Computed values

arsenic-doped 2H-MoS$_2$ (P63/mmc) at a doping level of 5.8×10²⁰ atoms/cm³ (1.56% S-site substitution), layered bulk crystal, periodic neutral dopants, pristine r2SCAN+rVV10 cell, no SOC
functional: HSE06 on r2SCAN+rVV10 geometries
remark: not checked against measurements
Fermi level below the valence band edge (undoped host with as many holes in rigid bands): 0.343 eV
density of states at the Fermi level (undoped host with as many holes in rigid bands): 2.7e+21 per eV per cm³

C-substituted BAs (F-43m, As-site dopant fraction 3.12%, dopant concentration 1.1×10²¹ cm⁻³), neutral dopants in a periodic supercell, undoped r2SCAN lattice parameters, without SOC
functional: HSE06 on r2SCAN geometries
remark: not checked against measurements
Fermi level below the valence band edge: 0.377 eV
Fermi level below the conduction band edge: 2.163 eV

GaAlAs$_2$:Cd (P-4m2, [Cd] = 3.4×10²⁰ cm⁻³, 3.12% of Al sites), non-SOC calculation, ordered alloy host at its undoped r2SCAN lattice constants, periodic neutral impurity array
functional: LAK on r2SCAN geometries
remark: not checked against measurements
Fermi level below the valence band edge (undoped host with as many holes in rigid bands): 0.120 eV
density of states at the Fermi level (undoped host with as many holes in rigid bands): 4.6e+21 per eV per cm³

C-substituted BP (F-43m, P-site dopant fraction 6.25%, dopant concentration 2.7×10²¹ cm⁻³), neutral dopants in a periodic supercell, undoped r2SCAN lattice parameters, without SOC
functional: r²SCAN
remark: not checked against measurements
Fermi level below the valence band edge (undoped host with as many holes in rigid bands): 0.552 eV
density of states at the Fermi level (undoped host with as many holes in rigid bands): 7.8e+21 per eV per cm³

V-substituted 2H-MoTe$_2$ (P63/mmc, 12.5% of the Mo sublattice, 1.6×10²¹ dopants/cm³), layered bulk crystal, periodic neutral dopants, pristine r2SCAN+rVV10 cell, no SOC
functional: r2SCAN on r2SCAN+rVV10 geometries
remark: not checked against measurements; the sampled k-points may miss some valleys
Fermi level below the valence band edge (undoped host with as many holes in jellium): 0.228 eV

GaAlAs$_2$:Mg (P-4m2, [Mg] = 6.8×10²⁰ cm⁻³, 6.25% of Ga sites), non-SOC calculation, ordered alloy host at its undoped r2SCAN lattice constants, periodic neutral impurity array
functional: HSE06 on r2SCAN geometries
remark: not checked against measurements
Fermi level below the valence band edge: 0.190 eV
Fermi level below the conduction band edge: 2.010 eV

InAlP$_2$:Zn (P-4m2, [Zn] = 6.8×10²⁰ cm⁻³, 6.25% of In sites), non-SOC calculation, ordered alloy host at its undoped r2SCAN lattice constants, periodic neutral impurity array
functional: r²SCAN
remark: not checked against measurements
Fermi level below the valence band edge (undoped host with as many holes in jellium): 0.211 eV

InAlP$_2$:Mg (P-4m2, [Mg] = 3.4×10²⁰ cm⁻³, 3.12% of Al sites), non-SOC calculation, ordered alloy host at its undoped r2SCAN lattice constants, periodic neutral impurity array
functional: r²SCAN
remark: not checked against measurements
Fermi level below the valence band edge (undoped host with as many holes in rigid bands): 0.151 eV
density of states at the Fermi level (undoped host with as many holes in rigid bands): 4.2e+21 per eV per cm³

γ-InSe (R3m) with 3.12 % of the In atoms substituted by Cd, i.e. 5.3×10²⁰ Cd per cm³, bulk van der Waals crystal, ordered neutral dopants on the site next to 3 Se and 1 In in the layer's lower half along z, lattice fixed at undoped-host r2SCAN+rVV10 values, 3m site, without spin-orbit coupling
functional: LAK on r2SCAN+rVV10 geometries
remark: not checked against measurements; another form is close in energy, and other methods may prefer it
Fermi level below the valence band edge: 0.287 eV
Fermi level below the conduction band edge: 1.413 eV

Na-doped ZnSe (F-43m, 3.4×10²⁰ cm⁻³, 1.56% of Zn sites substituted), neutral dopants in a periodic supercell, undoped r2SCAN lattice parameters, without SOC
functional: r²SCAN
remark: not checked against measurements
Fermi level below the valence band edge: 0.080 eV
Fermi level below the conduction band edge: 1.929 eV

GaSb (F-43m) with Mg on 6.25% of the Ga sites (1.1×10²¹ cm⁻³), periodic array of neutral dopants, at the undoped r2SCAN+rVV10 lattice, no spin-orbit coupling
functional: r²SCAN
remark: not checked against measurements
Fermi level below the valence band edge: 0.355 eV
Fermi level below the conduction band edge: 0.934 eV

heavily thallium-doped Si$_3$Ge (P-4m2) with 4.17% silicon-site substitution (1.5×10²¹ cm⁻³), ordered alloy, charge-neutral dopants repeated periodically, Si_2Ge_2-coordinated site, cell at the pristine-host r2SCAN lattice, site symmetry mm2 (C2v), spin-orbit omitted
functional: r²SCAN
remark: not checked against measurements; another form is close in energy, and other methods may prefer it; the band is ill-defined at some k-points; the Fermi level is uncertain
Fermi level below the valence band edge: 0.393 eV
Fermi level below the conduction band edge: 0.716 eV

AlSb (F-43m) with C on 1.56% of the Sb sites (2.7×10²⁰ cm⁻³), periodic array of neutral dopants, at the undoped r2SCAN+rVV10 lattice, no spin-orbit coupling
functional: r²SCAN
remark: not checked against measurements
Fermi level below the valence band edge: 0.101 eV
Fermi level below the conduction band edge: 1.532 eV

Ge-substituted BP (F-43m, P-site dopant fraction 6.25%, dopant concentration 2.7×10²¹ cm⁻³), neutral dopants in a periodic supercell, undoped r2SCAN lattice parameters, without SOC
functional: LAK on r2SCAN geometries
remark: not checked against measurements
Fermi level below the valence band edge (undoped host with as many holes in rigid bands): 0.556 eV
density of states at the Fermi level (undoped host with as many holes in rigid bands): 7.8e+21 per eV per cm³

Mg-doped InSb (F-43m, 2.3×10²⁰ cm⁻³, 1.56% of In sites substituted), ordered neutral dopants, r2SCAN+rVV10 lattice parameters of the pristine host, spin-orbit coupling neglected
functional: r²SCAN
remark: not checked against measurements
Fermi level below the valence band edge (undoped host with as many holes in jellium): 0.127 eV

γ-InSe (R3m) with As on 3.12% of the Se sites (5.3×10²⁰ cm⁻³), bulk layered crystal, periodic array of neutral dopants, site beside 3 In (in its layer's lower half, along z), at the undoped r2SCAN+rVV10 lattice, site symmetry 3m, no spin-orbit coupling
functional: LAK on r2SCAN+rVV10 geometries
remark: not checked against measurements; another form is close in energy, and other methods may prefer it
Fermi level below the valence band edge: 0.266 eV
Fermi level below the conduction band edge: 1.325 eV

Cd-doped AlAs (F-43m, 6.8×10²⁰ cm⁻³, 3.12% of Al sites substituted), neutral dopants in a periodic supercell, undoped r2SCAN lattice parameters, without SOC
functional: HSE06 on r2SCAN geometries
remark: not checked against measurements
Fermi level below the valence band edge: 0.126 eV
Fermi level below the conduction band edge: 2.107 eV

Zn-substituted GaP (F-43m, Ga-site dopant fraction 6.25%, dopant concentration 1.5×10²¹ cm⁻³), neutral dopants in a periodic supercell, undoped r2SCAN lattice parameters, without SOC
functional: LAK on r2SCAN geometries
remark: not checked against measurements
Fermi level below the valence band edge: 0.296 eV
Fermi level below the conduction band edge: 2.505 eV

GaAlAs2 (P-4m2) with Cd on 6.25% of the Ga sites (6.8×10²⁰ cm⁻³), ordered alloy, periodic array of neutral dopants, at the undoped r2SCAN lattice, no spin-orbit coupling
functional: r²SCAN
remark: not checked against measurements
Fermi level below the valence band edge (undoped host with as many holes in rigid bands): 0.186 eV
density of states at the Fermi level (undoped host with as many holes in rigid bands): 5.9e+21 per eV per cm³

phosphorus-doped 2H-MoSe$_2$ (P63/mmc) at a doping level of 3.2×10²⁰ atoms/cm³ (1% Se-site substitution), layered bulk crystal, periodic neutral dopants, pristine r2SCAN+rVV10 cell, no SOC
functional: LAK on r2SCAN+rVV10 geometries
remark: not checked against measurements
Fermi level below the valence band edge (undoped host with as many holes in rigid bands): 0.182 eV
density of states at the Fermi level (undoped host with as many holes in rigid bands): 2.7e+21 per eV per cm³

Be-substituted BP (F-43m, B-site dopant fraction 3.12%, dopant concentration 1.3×10²¹ cm⁻³), neutral dopants in a periodic supercell, undoped r2SCAN lattice parameters, without SOC
functional: r²SCAN
remark: not checked against measurements
Fermi level below the valence band edge (undoped host with as many holes in jellium): 0.357 eV

arsenic-doped 2H-MoTe$_2$ (P63/mmc) at a doping level of 4.1×10²⁰ atoms/cm³ (1.56% Te-site substitution), layered bulk crystal, periodic neutral dopants, pristine r2SCAN+rVV10 cell, no SOC
functional: r2SCAN on r2SCAN+rVV10 geometries
remark: not checked against measurements; the sampled k-points may miss some valleys
Fermi level below the valence band edge (undoped host with as many holes in jellium): 0.120 eV

Be-substituted GaSb (F-43m, Ga-site dopant fraction 6.25%, dopant concentration 1.1×10²¹ cm⁻³), ordered neutral dopants, r2SCAN+rVV10 lattice parameters of the pristine host, spin-orbit coupling neglected
functional: r²SCAN
remark: not checked against measurements
Fermi level below the valence band edge (undoped host with as many holes in rigid bands): 0.388 eV
density of states at the Fermi level (undoped host with as many holes in rigid bands): 4.8e+21 per eV per cm³

Zn-doped SiGe (F-43m, 7.3×10²⁰ cm⁻³, 3.12% of Ge sites substituted), non-SOC calculation, ordered alloy host at its undoped r2SCAN lattice constants, periodic neutral impurity array
functional: r²SCAN
remark: not checked against measurements; the band is ill-defined at some k-points; the Fermi level is uncertain
Fermi level below the valence band edge: 0.410 eV
Fermi level below the conduction band edge: 1.020 eV

Hg-doped InAs (F-43m, 5.6×10²⁰ cm⁻³, 3.12% of In sites substituted), ordered neutral dopants, r2SCAN+rVV10 lattice parameters of the pristine host, spin-orbit coupling neglected
functional: r²SCAN
remark: not checked against measurements
Fermi level below the valence band edge: 0.171 eV
Fermi level below the conduction band edge: 0.234 eV

InAlP2 (P-4m2) with Mg on 6.25% of the Al sites (6.8×10²⁰ cm⁻³), ordered alloy, periodic array of neutral dopants, at the undoped r2SCAN lattice, no spin-orbit coupling
functional: r²SCAN
remark: not checked against measurements
Fermi level below the valence band edge (undoped host with as many holes in rigid bands): 0.213 eV
density of states at the Fermi level (undoped host with as many holes in rigid bands): 6.8e+21 per eV per cm³

C-doped BAs (F-43m, 5.7×10²⁰ cm⁻³, 1.56% of As sites substituted), neutral dopants in a periodic supercell, undoped r2SCAN lattice parameters, without SOC
functional: LAK on r2SCAN geometries
remark: not checked against measurements
Fermi level below the valence band edge (undoped host with as many holes in rigid bands): 0.249 eV
density of states at the Fermi level (undoped host with as many holes in rigid bands): 3.6e+21 per eV per cm³

V-substituted 2H-WSe$_2$ (P63/mmc, 12.5% of the W sublattice, 2.0×10²¹ dopants/cm³), layered bulk crystal, periodic neutral dopants, pristine r2SCAN+rVV10 cell, no SOC
functional: LAK on r2SCAN+rVV10 geometries
remark: not checked against measurements
Fermi level below the valence band edge (undoped host with as many holes in rigid bands): 0.466 eV
density of states at the Fermi level (undoped host with as many holes in rigid bands): 1.1e+22 per eV per cm³

Zn-substituted AlP (F-43m, Al-site dopant fraction 6.25%, dopant concentration 1.5×10²¹ cm⁻³), neutral dopants in a periodic supercell, undoped r2SCAN lattice parameters, without SOC
functional: r²SCAN
remark: not checked against measurements
Fermi level below the valence band edge (undoped host with as many holes in rigid bands): 0.207 eV
density of states at the Fermi level (undoped host with as many holes in rigid bands): 1.1e+22 per eV per cm³

heavily vanadium-doped SiGe (F-43m, 1.5×10²¹ dopant atoms/cm³ on 6.25% of the silicon sites), non-SOC calculation, ordered alloy host at its undoped r2SCAN lattice constants, periodic neutral impurity array
functional: TASK on r2SCAN geometries
remark: not checked against measurements
Fermi level below the valence band edge (undoped host with as many holes in jellium): 0.499 eV

BAs (F-43m) with Zn on 1.56% of the B sites (5.7×10²⁰ cm⁻³), periodic array of neutral dopants, at the undoped r2SCAN lattice, no spin-orbit coupling
functional: r²SCAN
remark: not checked against measurements
Fermi level below the valence band edge (undoped host with as many holes in jellium): 0.252 eV

InAlP$_2$, P-4m2 phase, with 6.25% of P replaced by C (1.4 × 10^21 cm^-3), non-SOC calculation, ordered alloy host at its undoped r2SCAN lattice constants, periodic neutral impurity array
functional: HSE06 on r2SCAN geometries
remark: not checked against measurements
Fermi level below the valence band edge (undoped host with as many holes in jellium): 0.317 eV